When a fluorine–aluminum defect pair (FO–AlHf) in ferroelectric orthorhombic hafnium oxide (charge +1, spin 1/2, on the O site with 3 Hf at a mean 2.10 Å, about C1 symmetry, nucleus: O with 3 Hf at 2.01 to 2.21 Å, 2.78 Å from the atom with the most spin) is calculated with r²SCAN on HSE06 geometries (remark: a lower, rearranged state exists; the electron may be partly the host's own; in a test radical the isotropic part was over 25% off the all-electron value), the isotropic ¹⁷O hyperfine constant A_iso is -8.48 MHz and the anisotropic part b of the ¹⁷O hyperfine interaction (A∥ = a_iso + 2b) is -6.73 MHz. When a lithium–gallium defect pair (LiMg–GaMg) in MgO (magnesium oxide) (charge +1, spin 1/2, about Cs symmetry, nucleus: O with 5 Mg at 2.14 to 2.22 Å and 1 Li at 2.31 Å, with the most spin) is calculated with DD-PBE0 on HSE06 geometries (remark: HSE06, which gave the structure, may spread the hole too far), the isotropic ¹⁷O hyperfine constant A_iso is -44.1 MHz, the anisotropic part b of the ¹⁷O hyperfine interaction (A∥ = a_iso + 2b) is -117 MHz, the ¹⁷O quadrupole coupling constant is -15.3 MHz and the Voronoi atomic spin population ρ is 0.776 electrons. We ran DD-PBE0 on HSE06 geometries on platinum incorporated on the aluminum sublattice (PtAl) in sapphire (alumina) (charge 0, spin 1/2, about C1 symmetry, nucleus: O with 3 Al at 1.81 to 1.96 Å and 1 Pt at 2.19 Å, 2.19 Å from the atom with the most spin) and found that its isotropic ¹⁷O hyperfine constant A_iso is -99.1 MHz, its anisotropic part b of the ¹⁷O hyperfine interaction (A∥ = a_iso + 2b) is -26.7 MHz, its ¹⁷O quadrupole coupling constant is 2.31 MHz and its Voronoi atomic spin population ρ is 0.152 electrons. We ran r²SCAN on HSE06 geometries on a zinc–tin defect pair (ZnIn–SnIn) in c-indium oxide (charge +1, spin 1/2, on the In site with 6 O at a mean 2.19 Å and the In site with 6 O at a mean 2.19 Å, about C1 symmetry, nucleus: O with 3 In at 2.17 to 2.27 Å, with the most spin) (remark: a lower, rearranged state exists; in a test radical the isotropic part was over 25% off the all-electron value) and found that its isotropic ¹⁷O hyperfine constant A_iso is -85.8 MHz and its anisotropic part b of the ¹⁷O hyperfine interaction (A∥ = a_iso + 2b) is -106 MHz. We ran HSE06 on a vacancy–niobium defect pair (VO–NbZr) in m-zirconia (charge -1, spin 1, on the O site with 4 Zr at a mean 2.21 Å, about C1 symmetry, nucleus: O with 3 Zr at 2.14 to 2.23 Å and 1 Nb at 2.25 Å, 2.25 Å from the atom with the most spin) and found that its isotropic ¹⁷O hyperfine constant A_iso is 1.51 MHz, its anisotropic part b of the ¹⁷O hyperfine interaction (A∥ = a_iso + 2b) is 1.36 MHz, its ¹⁷O quadrupole coupling constant is -1.16 MHz, its asymmetry parameter η is 0.59, its Voronoi atomic spin population ρ is 0.061 electrons and its atomic p spin population ρ_p (PAW sphere) is 0.007 electrons. When Al on Ga's site next to Ca on Ga's site in beta-Ga2O3 [C2/m] (charge 0, spin 1/2, on the Ga site with 6 O at a mean 2.00 Å and the Ga site with 6 O at a mean 2.00 Å, about C1 symmetry, nucleus: O with 1 Ga at 1.92 Å, 1 Al at 1.96 Å and 1 Ca at 2.32 Å, with the most spin) is calculated with DD-PBE0 on HSE06 geometries, the isotropic ¹⁷O hyperfine constant A_iso is -52.8 MHz, the anisotropic part b of the ¹⁷O hyperfine interaction (A∥ = a_iso + 2b) is -127 MHz, the ¹⁷O quadrupole coupling constant is -14.2 MHz and the Voronoi atomic spin population ρ is 0.848 electrons. We ran r²SCAN on HSE06 geometries on a sulfur–magnesium defect pair (SO–MgSi) in alpha-quartz silica [P3221] (charge -1, spin 1/2, about C1 symmetry, nucleus: O with 2 Si at 1.61 Å, 3.04 Å from the atom with the most spin) (remark: in a test radical the isotropic part was over 25% off the all-electron value) and found that its isotropic ¹⁷O hyperfine constant A_iso is -5.29 MHz and its anisotropic part b of the ¹⁷O hyperfine interaction (A∥ = a_iso + 2b) is -4.58 MHz. We ran DD-PBE0 on HSE06 geometries on a nitrogen–magnesium defect pair (NO–MgHf) in HfZrO4 (HZO) [Pc] (polar orthorhombic phase, Hf and Zr in alternate (001) planes, charge +2, spin 1/2, on the O site with 2 Hf and 1 Zr at a mean 2.11 Å, about C1 symmetry, nucleus: O with 1 N at 1.34 Å, 1 Mg at 2.09 Å, 1 Zr at 2.39 Å and 1 Hf at 2.89 Å, 1.34 Å from the atom with the most spin) and found that its isotropic ¹⁷O hyperfine constant A_iso is -20.0 MHz, its anisotropic part b of the ¹⁷O hyperfine interaction (A∥ = a_iso + 2b) is -36.6 MHz, its ¹⁷O quadrupole coupling constant is -12.2 MHz and its Voronoi atomic spin population ρ is 0.199 electrons. We ran r²SCAN on HSE06 geometries on a Tc substitutional on Zn in zincite (zinc oxide) (charge +2, spin 1/2, about Cs symmetry, nucleus: O with 1 Tc at 1.84 Å and 3 Zn at 2.08 to 2.19 Å, 1.84 Å from the atom with the most spin) (remark: the ground state is unsure; in a test radical the isotropic part was over 25% off the all-electron value) and found that its isotropic ¹⁷O hyperfine constant A_iso is -12.6 MHz and its anisotropic part b of the ¹⁷O hyperfine interaction (A∥ = a_iso + 2b) is -14.8 MHz. We ran PBEsol on HSE06 geometries on a titanium–phosphorus defect pair (TiHf–PSi) in hafnon (hafnium silicate) (charge -2, spin 1/2, about C1 symmetry, nucleus: O with 1 Si at 1.62 Å, 1 Ti at 2.05 Å and 1 Hf at 2.21 Å, 2.05 Å from the atom with the most spin) and found that its isotropic ¹⁷O hyperfine constant A_iso is 7.10 MHz, its anisotropic part b of the ¹⁷O hyperfine interaction (A∥ = a_iso + 2b) is -1.35 MHz and its Voronoi atomic spin population ρ is 0.017 electrons. We ran DD-PBE0 on HSE06 geometries on a nitrogen–nitrogen defect pair (NO–NO) in anatase (titanium dioxide) (charge +1, spin 1/2, about Cs symmetry, nucleus: O with 3 Ti at 1.93 to 1.95 Å, 3.08 Å from the atom with the most spin, mean of 2 alike) (remark: this charge is never the stable one) and found that its isotropic ¹⁷O hyperfine constant A_iso is -1.61 MHz, its anisotropic part b of the ¹⁷O hyperfine interaction (A∥ = a_iso + 2b) is -0.97 MHz, its ¹⁷O quadrupole coupling constant is -1.00 MHz and its Voronoi atomic spin population ρ is 0.007 electrons. We ran DD-PBE0 on HSE06 geometries on a germanium–aluminum defect pair (GeLa–AlLa) in hexagonal lanthanum oxide [P-3m1] (charge 0, spin 1/2, about C1 symmetry, nucleus: O with 5 La at 2.43 to 2.80 Å, 3.11 Å from the atom with the most spin, mean of 2 alike) (remark: this charge is never the stable one) and found that its isotropic ¹⁷O hyperfine constant A_iso is -12.0 MHz, its anisotropic part b of the ¹⁷O hyperfine interaction (A∥ = a_iso + 2b) is -4.87 MHz, its ¹⁷O quadrupole coupling constant is 1.09 MHz and its Voronoi atomic spin population ρ is 0.036 electrons. When nitrogen incorporated on the oxygen sublattice (NO) in zircon (ZrSiO4) (charge +2, spin 1/2, about C1 symmetry, nucleus: O with 1 Si at 1.60 Å and 2 Zr at 2.16 to 2.32 Å, 2.8 Å from the atom with the most spin) is calculated with PBEsol on HSE06 geometries (remark: a lower, rearranged state exists), the isotropic ¹⁷O hyperfine constant A_iso is -2.77 MHz, the anisotropic part b of the ¹⁷O hyperfine interaction (A∥ = a_iso + 2b) is -6.49 MHz, the ¹⁷O quadrupole coupling constant is -2.30 MHz and the Voronoi atomic spin population ρ is 0.039 electrons. We ran PBEsol on HSE06 geometries on Ca on Y's site next to Zr on Y's site in cubic Y2O3 [Ia-3] (charge -1, spin 1/2, on the Y site with 6 O at a mean 2.28 Å and the Y site with 6 O at a mean 2.28 Å, about C1 symmetry, nucleus: O with 1 Zr at 2.17 Å, 2 Y at 2.26 to 2.35 Å and 1 Ca at 2.44 Å, 2.17 Å from the atom with the most spin) and found that its isotropic ¹⁷O hyperfine constant A_iso is -15.3 MHz, its anisotropic part b of the ¹⁷O hyperfine interaction (A∥ = a_iso + 2b) is -1.75 MHz, its ¹⁷O quadrupole coupling constant is -1.32 MHz and its Voronoi atomic spin population ρ is 0.015 electrons. We ran r²SCAN on HSE06 geometries on an antimony–aluminum defect pair (SbSn–AlSn) in rutile tin dioxide (charge +1, spin 1/2, about C1 symmetry, nucleus: O with 1 Al at 2.12 Å and 2 Sn at 2.22 Å, with the most spin) (remark: in a test radical the isotropic part was over 25% off the all-electron value) and found that its isotropic ¹⁷O hyperfine constant A_iso is -84.3 MHz and its anisotropic part b of the ¹⁷O hyperfine interaction (A∥ = a_iso + 2b) is -105 MHz. When a fluorine–fluorine defect pair (FO–FO) in α-quartz germanium dioxide (charge -1, spin 1/2, about C1 symmetry, nucleus: O with 2 Ge at 1.72 to 1.82 Å, 1.82 Å from the atom with the most spin, the higher in isotropic coupling's size of 2 such) is calculated with PBEsol on HSE06 geometries (remark: this charge is never the stable one), the isotropic ¹⁷O hyperfine constant A_iso is -111 MHz, the anisotropic part b of the ¹⁷O hyperfine interaction (A∥ = a_iso + 2b) is -6.29 MHz, the ¹⁷O quadrupole coupling constant is -7.53 MHz and the Voronoi atomic spin population ρ is 0.054 electrons.